{"compound": "α-Al2O3", "space_group": "R-3c", "system": "La on Al's site next to a vacancy of O, charge +1, spin 1/2, about C1 symmetry, nucleus: O with 4 Al at 1.85 to 1.98 Å, 1.95 Å from the atom with the most spin", "method": "DD-PBE0 on HSE06 geometries", "isotropic ¹⁷O hyperfine coupling a [MHz]": -52.8, "axial ¹⁷O hyperfine coupling b (A∥ = a + 2b) [MHz]": -7.46, "quadrupole coupling eQVzz/h of ¹⁷O [MHz]": 2.61, "net spin on the atom (in its Voronoi cell) [electrons]": 0.052}
{"compound": "tetragonal (P42/nmc) Hf0.5Zr0.5O2 with Sn on 6.25% of the cation sites", "system": "clamped to the polar phase's (111) plane at +2% biaxial strain, in its own lowest orientation, one quasi-random Hf15Zr15Sn2O64 cell", "method": "r2SCAN+rVV10", "remark": "this method missed its lab check; the tetragonal cell is distorted, and is tetragonal only on average", "mean static permittivity (at fixed strain)": 39.7, "static permittivity normal to the film (at fixed strain, with its fourfold axis at about 55° to the film's normal)": 27.4, "lowest principal static permittivity (at fixed strain)": 17.6, "middle principal static permittivity (at fixed strain)": 33.2, "highest principal static permittivity (at fixed strain)": 68.4}
{"compound": "α-cristobalite SiO₂(101) with a single-silanol density of 4.9 nm⁻²", "system": "loss peak (mostly the C-H stretch of CH bonded to two C and Ru) in the infrared difference spectrum (after less before, reacting groups only, field normal to the surface, 20 cm-1 line width) of the step O-Ru(C5H5)* + HCOOH → O-Ru(O2CH)* + CpH (earlier: RuCp2 binds at O-H and loses Cp as CpH), cell area 1.6 nm²", "method": "r2SCAN+rVV10", "remark": "such values missed their lab check in r2SCAN+rVV10; the product may have lower forms", "harmonic wavenumber [cm-1]": 3216}
{"compound": "hexagonal Ti₂AlC", "space_group": "P6₃/mmc, hexagonal", "system": "interstitial Cd (Cdᵢ) diffusion", "method": "r²SCAN", "remark": "not checked against measurements", "migration barrier (within the (001) plane) [eV]": 0.19, "solution energy at the highest saddle (against bulk Cd) [eV]": 1.74}
{"compound": "anatase-phase TiO₂/GeO₂ superlattice with (100) interfaces", "system": "2 and 1 cation planes in turn, stress-free, space group Imma", "method": "r2SCAN+rVV10", "remark": "not checked against measurements", "share of O in the valence band edge": 0.99, "share of Ti in the conduction band edge": 0.94, "share of O in the conduction band edge": 0.06}
{"compound": "zinc-blende AlAs", "space_group": "F-43m", "system": "O on As's site next to O on As's site, charge +2, atom: As with 4 Al at 2.45 to 2.58 Å, 3.8 Å from the defect", "method": "HSE06 ΔSCF on r2SCAN geometries", "remark": "such values missed their lab check; one k-point can split like atoms by about 0.3 eV", "core-level As 3d binding-energy shift (relative to the perfect crystal) [eV]": 0.65}
{"compound": "reaction Ni(CO)4* → Ni(CO)3* + CO* on Ni-terminated δ-Ni2Si(100) (axes b < a < c) precovered with 3.8 CO per nm²", "system": "surface cell area 1.05 nm²", "method": "optB88-vdW//rev-vdW-DF2", "remark": "the same calculation in rev-vdW-DF2 missed its lab check on clean surfaces' barriers; the layer rearranges into a higher form than its reference, and a lower one may exist; it may split as it lands; only an estimate, as no saddle converged", "activation barrier from the adsorbed reactant [eV]": 0.08}
{"compound": "a-In–Ga–Zn–O with cation ratio In:Ga:Zn = 5:1:6", "system": "O atom (bonded to 3 In and 1 Zn; 2.98 Å from the defect) at an O vacancy (charge 0; the missing O was bonded to 3 In and 1 Zn; nearest metals Zn at 1.6 Å, In at 2.1 Å, In at 2.3 Å, In at 2.8 Å and In at 2.9 Å)", "method": "LAK on r2SCAN geometries", "remark": "such values missed their lab check; a learned potential made the glass", "quadrupole coupling C_Q of ¹⁷O [MHz]": -2.14}
{"compound": "wurtzite GaN", "space_group": "P63mc", "system": "Cd on Ga's site next to Zn on Ga's site, net spin 2 μB at charge 0 and 1 μB at charge -1", "method": "r²SCAN", "remark": "depends on the cell's size; this method missed its lab check", "transition level above valence band (0/-1) [eV]": 0.21, "transition level below conduction band (0/-1) [eV]": 2.16}
{"compound": "Ga vacancy near the pseudomorphic Al₀.₅Ga₀.₅N/GaN(0001) interface", "system": "d = 3.5 Å into Al₀.₅Ga₀.₅N from interface 2, (000-1) N-face of GaN abutting Al₀.₅Ga₀.₅N, NN: 4 N", "method": "HISS", "remark": "one site in one model; a metastable level in HSE06; the defect moves or rebonds away from this site; the same calculation in HSE06 missed its lab check", "transition level above valence band of GaN (+3/+2) [eV]": 1.18}
{"compound": "HfN", "space_group": "Fm-3m", "system": "Sn migration by the vacancy mechanism, on Hf's site, paired with a vacancy of Hf", "method": "r²SCAN", "remark": "not checked against measurements", "solute-vacancy binding energy (positive if they attract) [eV]": 0.21}
{"compound": "In2O3 (Ia-3) with I on 4.17% of the O sites (1.9×10²¹ cm⁻³)", "system": "periodic array of neutral dopants, at the undoped r2SCAN lattice, no spin-orbit coupling", "method": "TASK on r2SCAN geometries", "remark": "the same calculation in HSE06 missed its lab check", "rise of the absorption edge (undoped host with as many electrons in rigid bands) [eV]": 1.623, "optical effective mass (undoped host with as many electrons in rigid bands) [m_e]": 0.461, "unscreened plasma energy (undoped host with as many electrons in rigid bands) [eV]": 2.39}